PBEsol predicts that Sc4Co (I4/m) has a volume of 20 Å³ per atom. MACE-MPA-0 (machine-learned potential) gives Hg_In in Sr2Cu3InGe4 (P-4m2, No. 115) (1 out of 4) a substitution energy of 0.3 eV. PBEsol+SOC gives Zn_Nb in ilmenite LiNbO3 (25% Zn doping) a net spin moment of the cell of 2.999 μB, a largest spin moment on one atom of 0.717 μB and a largest orbital moment on one atom, in size of 0.007 μB. BEEF-vdW gives the (110) surface of Ti4TaRu3Al2 (P4mm) (8.5 Å film) a density of states within about 0.2 eV of the Fermi level of 0.689 states/eV per atom. HSE06 predicts that tetragonal CaWO4 has a calculated band gap of 5.7 eV. PBEsol gives NaSr4Ta3O12 (Im-3m, No. 229) a bulk modulus of 142 GPa. vdW-DF2 predicts that V_Te^{×} (site 2 of 2) in ordered SnS1.5Te0.5 (P1, No. 1) (24-atom cell, μ_i = μ_i(pure element)) (remark: doubtful: it includes the strain energy of another functional's geometry) has a formation energy of -0.7 eV. r²SCAN+D3(BJ)+SOC predicts that Ti3Pt (Pm-3n, No. 223) has a density of states within about 0.4 eV of the Fermi level of 1.131 states/eV per atom. r²SCAN+SOC gives Hg_Au (4-fold site) in Ba2PdAu3Zn4 (P-4m2, No. 115) (1 out of 12) (remark: doubtful: it includes the strain energy of another functional's geometry) a substitution energy of 0.5 eV. HISS predicts that the (101) facet of scheelite GdNbO4 (14.2 Å thick layer) has an electron affinity of 1.0 eV. v2-sregTM gives V_Se^{×} (site 7 of 7) in ordered In0.5Ga0.5Se0.875Te0.125 (P1, No. 1) (calculated in a cell of 32 atoms) a calculated widest gap near the Fermi level of 0.501 eV and a calculated gap between filled and empty levels of 0.501 eV. HSE06 gives W4Ni9 (R-3m, No. 166) (remark: doubtful: it includes the strain energy of another functional's geometry) a formation energy of 0.2 eV per atom. PBEsol gives a neutral Zn vacancy (site 3 of 3) in Ca2Zn4Ga3Si (P-4m2) (30-atom cell, from the pure elements) a formation energy of 0.5 eV. r²SCAN gives the (001) facet of MgHfSb (P4/nmm, No. 129) (22.0 Å thick layer) a mean distance to the nearest neighbour of 2.968 Å, a distance between the film's outermost nuclei of 19.31 Å and a shortest distance between two atoms of 2.885 Å. r²SCAN gives the (110) facet of Zr2FeIn (P4/mmm, No. 123) (4.4 Å thick layer) (remark: doubtful) a work function of 4.0 eV. HSE06 predicts that a neutral C interstitial in Y6Rh5Ga (C2/m) (24-atom cell) has a density of states within about 0.4 eV of the Fermi level of 0.398 states/eV per atom. PBEsol gives the (100) facet of BaPtZn3 (I4mm, No. 107) (6.6 Å thick layer) a surface energy of 0.8 J/m². HISS gives Cr3Fe3GeAs2 (P-62m, No. 189) (remark: doubtful: the run may have ended in a false, metastable or unconverged electronic or spin state) a magnetic moment of 1.9 μB per atom. PBEsol predicts that V_Sr^{×} (next to 3 Ca and 9 Sr) in ordered Sr0.375Ca0.625 (R-3m, No. 166) (calcium-rich, 32 atoms/cell) has a formation energy of 1.1 eV. r²SCAN gives Ag_i^{×} in γ-Ag9In4 (silver-rich, 52 atoms/cell) (remark: doubtful) a formation energy of 1.4 eV. PBEsol predicts that Na3LiNpO5 (Cm, No. 8) has a volume of 12 Å³ per atom. HSE03 gives the (110) surface of Ta2WCu (P4/mmm) (9.2 Å film) (remark: doubtful: it includes the strain energy of another functional's geometry) a surface energy of 2.6 J/m². r²SCAN predicts that Cu2InMnSe4 (I-42m, No. 121) has a density of states within about 0.4 eV of the Fermi level of 0.397 states/eV per atom, a spin polarisation near the Fermi level of 60.11 % and a largest spin moment on one atom of 4.235 μB. OFR2 gives the (110) facet of ScZrZn2 (Fm-3m, No. 225) (7.0 Å thick layer) a calculated band gap of 0.0 eV.